Simulation summary

According to HSE06-D3(BJ)//r2SCAN+rVV10, the etch step (*Ge)SiH(OH)2 + HF(g) → *GeH + SiHF(OH)2(g) (HF breaking the last Si-Ge back bond) on hydrogen-terminated germanium (111) with one Ge-H bond per top-layer atom (1.25 nm² surface cell) (remark: its k-points omit Γ, so the gap may be too wide) has a lowest unoccupied energy level of the slab relative to vacuum after the reaction step and removal of any gaseous product of -3.06 eV. At the DFT (r2SCAN) level, Cl on O's site in amorphous In-Ga-Zn oxide (In:Ga:Zn = 1:1:2) (charge +1, as a chloride ion, with Cl bonded to Zn at 2.36 Å, In at 2.49 Å) (remark: a learned potential made the glass) shows a highest harmonic vibrational frequency of the defect atoms (host fixed) of 282 cm⁻¹ and a q$_{Bader}$ of that Cl of -0.65 e. At the DD-r2SCAN level, S at the O position complexed with F at the O position in baddeleyite-type HfO$_2$ (lowest-energy structure taken separately for each charge) (remark: not checked against measurements) shows a relaxation volume of the defect with charge -1, electron chemical potential at the VBM of 15.4 Å^3, a relaxation volume in charge state -1 with the Fermi level at the conduction band minimum of 14.1 Å^3, a dΔE_f/dε for (001) in-plane biaxial strain (positive in tension), q = -1, ε$_F$ = 0 at the VBM of -150 meV/% and a dE^f/dε under [100] uniaxial tension, charge state -1, E$_F$ = E$_V$ of -165 meV/%. According to hybrid DFT (HSE06), Ge on Si's site near the interface of SiO2 on Si0.5Ge0.5(001) strained to Si (distance to interface 1 = 2.2 Å, in a-SiO$_2$, O coordination number 4) (remark: one site in one model) has a M$_{tot}$ (spin) for charge state 0 of 0.00 μB, a shortest bond length of the Ge atom, to O, charge state 0 of 1.742 angstrom and a Q(Ge) from IAO analysis, charge state 0 of 1.24 e. According to PBEsol on r2SCAN geometries, a single interstitial Co atom in a-Ge$_2$As$_3$Se$_5$ (charge state q = +2, electron chemical potential at midgap, average over the cells' most stable sites) (remark: not checked against measurements; a learned potential made the glass; the guest binds to a flaw of the glass in some cells) has a heat of solution relative to bulk Co of 0.77 eV and an E$_{sol}$ vs. isolated Co atom of -5.05 eV. At the HSE06 on r2SCAN geometries level, an O atom (bonded to 2 In and 2 Ga; to 1 In and 2 Ga without the defect; 3.05 Å from the defect) at an O vacancy with one H 3.0 Å away (charge -1; as H on metal; the missing O was bonded to 2 Ga and 1 Zn; the metals nearest to the vacant site are Zn at 1.8 Å, In at 2.0 Å, In at 2.5 Å, Ga at 3.3 Å and Ga at 3.5 Å) in amorphous oxide with a metal composition of In:Ga:Zn = 2:3:1 (remark: such values missed their lab check; a learned potential made the glass; metals trap two of the electrons, and in HSE06 such forms are almost never as stable as charge +1; includes a lasting rearrangement of the glass) shows a ¹⁷O quadrupole coupling constant (C_Q) of -2.58 MHz. According to DFT (r2SCAN), diffusion of the interstitial C along the coincidence interface of IrAl(110) with O-terminated α-quartz SiO2(0001) (matched at 10:6 surface cells, rotated by 0°, SiO2 strained by 1.4% and -0.6%) (remark: this method missed its lab check; an idealized interface) has a migration barrier along [001] of 2.71 eV, a migration barrier along [1$\bar{1}$0] of 2.32 eV, a lowest-direction migration energy relative to bulk of 2.10 eV and a migration barrier in the easiest direction minus the bulk's, plus the segregation energy of -2.88 eV. According to DFT (r2SCAN), an In atom (bonded to 5 O; 2.89 Å from the defect) at interstitial H (charge -1; as H on metal; nearest metals In at 1.8 Å, In at 1.9 Å, In at 2.9 Å, In at 3.0 Å and Ga at 3.7 Å) in In-Ga-O in the amorphous phase (In:Ga at. ratio 2:1) (remark: not checked against measurements; a learned potential made the glass; usually not the lowest form at this charge; without the cell's charged background, about 0.2 eV higher per unit of positive charge; with the core hole its sign may differ) has an initial-state In 1s core-level shift (CLS) from the mean In binding energy in the defect-free film of -0.08 eV and an initial-state contribution to the In 1s binding energy shift, referenced to the same atom with no defect present of -0.37 eV. At the RPBE//rev-vdW-DF2 level, formation of cyclo[CCCHCHCHCH]* and H* from cyclo[CCHCHCHCHCH]* on the Rh(100) facet shows an activation barrier relative to the adsorbed reactant of 0.39 eV. According to r2SCAN+rVV10 on r2SCAN geometries, cleavage on the (01-12) plane of SiC [P63mc] (4H polytype, a corrugated cut whose sides interlock by 0.10 Å, with C outermost on one side and Si on the other) (remark: not checked against measurements) has a maximum traction under rigid separation (estimated at the r2SCAN peak-traction opening) of 71.5 GPa. According to HSE06-D3(BJ)//r2SCAN+rVV10 with a CCSD(T) cluster correction, the etch step (*O)2SiF2 + HF(g) + H2O(g) → (*O)SiF3 + *OH + H2O(g) (HF breaking the Si-O back bond, with H2O as the proton's relay) on fluorine-terminated (0001) surface of α-quartz SiO$_2$ (9.7 F atoms per nm²) (1.44 nm² surface cell) (remark: not checked against measurements) has a ΔE$_{ads}$ of the co-adsorbed reactant pair (negative if favorable) of -0.66 eV and a final-state energy relative to the separated reactants (products still adsorbed) of -0.43 eV. At the DFT (r2SCAN) level, the 18 Ga atoms in In-Ga-O in the amorphous phase (In:Ga at. ratio 3:1) (defect-free, melt-quenched sample 6) (remark: not checked against measurements; a learned potential made the glass) shows an atom-to-atom spread (1σ) of the initial-state Ga 1s shift of 0.20 eV, a most negative deviation of the initial-state gallium 1s binding energy from its mean of -0.52 eV and a ΔBE_max(Ga 1s) (initial-state approximation, referenced to the site average) of 0.31 eV. According to LAK on r2SCAN geometries, B-doped GaSb (F-43m, 5.5×10²⁰ cm⁻³, 3.12% of Ga sites substituted) (periodic doping, neutral charge state, lattice vectors held at pristine r2SCAN+rVV10 values, SOC off) (remark: not checked against measurements) has a ΔE$_{VBM}$ (doped minus undoped, host cores aligned) of -0.008 eV, a valence-band-edge spectral weight after doping of 98 %, a projection of the VBM state onto B of 0.5 %, a CBM shift upon doping, with host-core alignment of -0.087 eV, an unfolded weight at the conduction band edge E$_c$ of 97 % and a B character of the CBM of 3.7 %. At the r2SCAN on r2SCAN+rVV10 geometries level, an O atom (in CH4AlO; bonded to H and Al, and to La of the surface; accepting 2 H bonds from O) of the adsorbed product of the step O-AlMe2* + H2O → O-AlMe(OH)* + CH4 (earlier: AlMe3 monomer binds at O-H and loses Me as CH4) on hydroxylated hexagonal La$_2$O$_3$(0001) (10.0 OH/nm²) (areal coverage of 0.83 per square nanometer) (remark: one of several forms of this termination; the surface is metastable, as it has a lower form; the product may have lower forms; a little less sure, as it converged slowly) shows a Bader charge on core-ionised O, counting the hole's positive charge of -0.84 e and a Bader electron gain ΔN of the adsorbate in response to core ionization (overestimates the transferred charge) of 0.15. At the hybrid DFT (HSE06) level, Nb at the Zr position complexed with Cl at the O position in m-ZrO$_2$ (charge -1, spin 1/2, on the O site with 3 Zr at a mean 2.09 Å, about C1 symmetry, nucleus: Nb with 6 O at 2.12 to 2.34 Å and 1 Cl at 2.39 Å, part of the defect and with the most spin) (remark: transition-metal guests' couplings missed their lab check; much of the isotropic part may be the PAW potential's error; the PAW potential put a test molecule's isotropic part far off; the orbital term is left out, and may be large) shows a smallest-magnitude ⁹³Nb A-tensor eigenvalue of -196 MHz, an intermediate-magnitude ⁹³Nb A-tensor eigenvalue of -275 MHz, a largest-magnitude ⁹³Nb A-tensor eigenvalue of -453 MHz and a core-polarisation (CP) term in the isotropic HFCC of niobium-93 of -48.6 MHz. According to r2SCAN+rVV10//rev-vdW-DF2, the reaction HCHO* → CH2* + O* on Ir(111) precovered with 2.5 Me-amd per nm² (1.61 nm² cell, Me-amd: N,N'-dimethylacetamidinate) (remark: not checked against measurements) has a reaction energy for separately adsorbed reactants and products of -0.09 eV. According to PBE0-D3(BJ)/SMD//B3LYP-D4 with no outer waters, the aqueous conversion of [Y(C3H2O4)(OH)(H2O)4] (pentagonal bipyramidal, singlet, ligand bound by 2 carboxyl O) to [Y(C3H2O4)(OH)(H2O)6] (dodecahedral, singlet, ligand bound by 1 carboxyl O) (balanced by liquid water; ligand, in any protonation state: malonate) (remark: not checked against measurements) has a ΔG⦵ at 25 °C of 27.0 kJ/mol. At the DFT (r2SCAN) level, a Ga atom (bonded to 4 O; 2.99 Å from the defect) at interstitial H (charge -1; as a hydroxyl; nearest metals Zn at 2.6 Å, Zn at 2.7 Å, Ga at 2.7 Å, In at 2.8 Å and Ga at 2.9 Å) in amorphous oxide with a metal composition of In:Ga:Zn = 1:3:2 (remark: such values missed their lab check; a learned potential made the glass; metals trap two of the electrons, and in HSE06 such forms are almost never as stable as charge +1) shows a ⁷¹Ga NMR quadrupolar coupling parameter C_Q of 13.7 MHz and a quadrupolar asymmetry parameter η$_Q$ of 0.33. At the r2SCAN+rVV10 on rev-vdW-DF2 geometries level, an ordered monolayer of the alcohol C4H10O (R-OH → RO* + ½ H2, R = butyl) on pristine TiN(100) (molecules packed at 3.74 per nm², 1 to a cell) (remark: this kind of calculation missed its lab check; such changes were mostly too negative) shows a change in work function after coating (Δφ) of 0.18 eV. At the HSE06 on r2SCAN geometries level, Cu_Ga substitutional defect at a 30° Shockley partial with P core in GaP [F$\bar{4}$3m] (Burgers vector 1/6⟨112⟩, line along ⟨110⟩, glide plane (111), core structure: glide set, with its core atoms paired along the line, one defect per 15.4 Å of line) (remark: not checked against measurements; includes the potential of a charged line, which depends on the cell) shows a Fermi level above the bulk VBM at which the defect at the core changes between charge states -1 and -2 of 1.02 eV. At the HSE06 (relaxed in HSE06) level, interstitial H in amorphous In-Si-Zn oxide (In:Si:Zn = 3:1:2) (145-atom sample no. 3, Fermi level at the conduction band minimum, against ½H2) (remark: a learned potential made the glass; the activation energy is too high, to judge by measurements on In-Ga-Zn oxides) shows a formation plus migration energy for long-range diffusion, from the lowest-energy site, charge state +1 of 0.25 eV. At the ωB97M-V/SMD//B3LYP-D4 level, the combined attack of H$_3$PO$_4$(aq) and H$_3$O⁺(aq) that cleaves the Si–N bond in silicon nitride modeled as the cluster Si(NH$_2$)$_2$(OH)-N(SiH$_3$)$_2$ (reactants plus 3 explicit H2O, preformed etchant complex conc. 1 M, associative mechanism) (remark: this method missed its lab check) shows an electronic energy ΔE of the prereaction complex referenced to the free reactants of -92.5 kJ/mol, an electronic energy of the first saddle point (Si–O bond formation) measured from the separated reactants of -101.2 kJ/mol, an electronic energy of the first intermediate (adduct) relative to the separated reactants of -117.1 kJ/mol, an electronic energy change from the isolated reactants to transition state 2 (hydrogen transfer) of -112.9 kJ/mol, an E$_{elec}$ rel. to isolated reactants (2nd intermediate, adduct) of -164.1 kJ/mol and a relative electronic energy of the third saddle point, Si-O bond forming and one H transfer, referenced to the infinitely separated reactants of -129.2 kJ/mol. According to rev-vdW-DF2//r2SCAN+rVV10, acetylacetone (enol) adsorbed on bare α-Al2O3(1-102) (coverage 0.82 per nm², reacted: split into C5H7O2 (on Al) and H (on O), 1 O-H bond opened) (remark: other products may be lower) has a reactive chemisorption energy, gas-phase reference (negative = exothermic) of -2.65 eV. According to DFT (r2SCAN), Sc-doped GaAs (F-43m, 3.4×10²⁰ cm⁻³, 1.56% of Ga sites substituted) (neutral dopants in a periodic supercell, lattice constants fixed at the undoped r2SCAN values, -43m site symmetry) (remark: not checked against measurements) has a mean bond distance between the scandium atom and its first neighbours of 2.588 angstrom, a Sc off-centering distance of 0.00 angstrom and an average bond length of the replaced host atom before doping of 2.454 angstrom. According to PBEsol (partly with r2SCAN force constants) + T-matrix and Boltzmann transport, Mn at the In position in GaInZnO$_4$ [R3m] (ordered structure, charge state +1, 3 unpaired electrons, free-carrier scattering neglected, defect concentration 1 × 10²⁰ cm⁻³) (remark: the same calculation in r2SCAN missed its lab check on dopants that give free carriers; the defect's scattering is probably a little low; leaves out scattering by the defect's spin or reorientation; the change in the bonds probably reaches beyond the atoms calculated; the real, disordered material conducts heat much less well) has a mean defect-induced phonon scattering rate at 0.5 THz of 0.015 ns⁻¹, a mean defect-induced phonon scattering rate at 1 THz of 0.23 ns⁻¹, a mean defect-induced phonon scattering rate at 1.5 THz of 1.2 ns⁻¹, a mean defect-induced phonon scattering rate at 2 THz of 4.2 ns⁻¹, a mean defect-induced phonon scattering rate at 3 THz of 27 ns⁻¹ and a mean defect-induced phonon scattering rate at 4 THz of 59 ns⁻¹. According to DFT (r2SCAN), an O atom (bonded to 3 In at 2.09 to 2.28 Å) in amorphous oxide with a metal composition of In:Ga:Zn = 1:3:6 (defect-free, melt-quenched sample 8) (remark: such values missed their lab check; a learned potential made the glass) has a ¹⁷O quadrupole coupling constant (C_Q) of 5.34 MHz and a quadrupolar asymmetry parameter η$_Q$ of 0.68. At the binary-encounter-Bethe (BEB) theory on G0W0 levels//ωB97X-D3(BJ) level, gaseous Zn(OH)(acac) (name: (acetylacetonato)(hydroxo)zinc) (remark: not checked against measurements) shows a ⟨σ$_{ion}$ v⟩ for Maxwellian electrons at kT_e = 2 eV of 3.8e-16 m³/s, a ⟨σ$_{ion}$ v⟩ for Maxwellian electrons at kT_e = 3 eV of 3.1e-15 m³/s, a ⟨σ$_{ion}$ v⟩ for Maxwellian electrons at kT_e = 5 eV of 2.1e-14 m³/s and a ⟨σ$_{ion}$ v⟩ for Maxwellian electrons at kT_e = 10 eV of 1.2e-13 m³/s. According to harmonic transition-state theory on r2SCAN+rVV10//rev-vdW-DF2, the reaction RuCl4* → RuCl3* + Cl* on Ru/Si-terminated CsCl-type RuSi(110) precovered with 4.1 N(CH3)2 per nm² (0.97 nm² cell) (remark: the same calculation in rev-vdW-DF2 missed its lab check on clean surfaces' barriers; the surface itself rearranges; the layer rearranges into a higher form than its reference, and a lower one may exist; an adsorbed state may be short-lived; the saddle has no imaginary mode on a rigid slab; may be too fast, as any rise to the separated fragments isn't counted; may be bound too weakly, as this method favours another spin) has a log10 of the forward rate coefficient in s⁻¹ at 200 °C of 7.6, a log10 of the forward rate coefficient in s⁻¹ at 300 °C of 8.6 and a log10 of the forward rate coefficient in s⁻¹ at 400 °C of 9.3. At the r2SCAN on HSE06 geometries level, Hg at the Ga position in GaN (charge 0, spin 1/2, about Cs symmetry, nucleus: Hg with 4 N at 2.17 to 2.32 Å, part of the defect, 2.32 Å from the atom with the most spin) (remark: the isotropic part lacks core polarization) shows an A$_{iso}$(¹⁹⁹Hg) of -882 MHz and an anisotropic ¹⁹⁹Hg hyperfine constant b (A∥ = a + 2b) of 87.5 MHz. At the LAK on r2SCAN geometries level, a Zn atom (bonded to 4 O; 2.87 Å from the defect) at an O vacancy (charge +2; the missing O was bonded to 2 In and 1 Zn; nearest metals In at 2.3 Å, Zn at 2.4 Å, In at 2.6 Å, Zn at 2.9 Å and In at 3.1 Å) in amorphous oxide with a metal composition of In:Ga:Zn = 4:1:1 (remark: such values missed their lab check; a learned potential made the glass) shows a ⁶⁷Zn C_Q of 11.0 MHz. According to DFT (PBEsol), Ti diffusion along the Σ7 (0001) twist grain boundary in hcp Ru (remark: the same calculation in r2SCAN missed its lab check) has a segregation energy, E$_{seg}$, with respect to the most stable bulk site in Ru (negative for attraction) of -0.37 eV. At the r2SCAN+rVV10 level, Mg3 cluster on Al(111) (energetically best mounded or standing shape) (remark: the program warned about an electronic state) shows a minimum intra-cluster Mg-Mg bond length of 2.96 angstrom, a minimum distance to surface Al atoms of 2.84 angstrom, a μ$_{spin}$(cluster), Hirshfeld of 0.4 μB and a cluster–support adhesion energy, E$_{adh}$ (gas-phase cluster fixed in the adsorbed geometry as reference, positive for binding) of 1.91 eV.